MgFe2Pd9 (space group P4/mmm, tetragonal) / GGA-PBEsol / average DOS within approximately ±0.4 eV of the Fermi level 0.859 states/eV per atom / spin polarisation of the electronic states near the Fermi level -25.38 % / largest atomic spin magnetic moment 3.260 μB
ordered Ga0.875Al0.125P (space group R3m, rhombohedral), Si substitutional on Ga (site 1 of 7), 1-in-21 replacement / GGA-PBEsol / computed energy gap between occupied and unoccupied states 0.000 eV
GaAl2Sb3 (space group P2, monoclinic), neutral antisite Ga on the Sb sublattice (next to 3 Al and 1 Ga), 24-atom cell, chemical potentials of the pure elements / LDA / E_f 1.68 eV
AgInGeO4 (space group I-4, tetragonal) / GGA-PBEsol (remark: without LO-TO splitting) / ω_max(Γ) 753 cm-1
H2CuSe2O6 (space group P21/c, monoclinic), Ag substitutional on Cu, 1-in-4 replacement / r2SCAN+rVV10 (remark: not the ground state) / largest atomic spin magnetic moment 0.703 μB
Sc2Zn2Sn (space group P4/mbm, tetragonal), neutral Sn-site vacancy, 30-atom cell, chemical potentials of the pure elements / GGA-PBEsol / E_f 2.65 eV
Ni3Au2In2 (space group R-3m, rhombohedral), (0001)-oriented surface, slab thickness = 13.3 Å / HSE / computed band gap 0.00 eV
TaW (space group P-1, triclinic) / GGA-PBEsol / volume 16.5 Å3/atom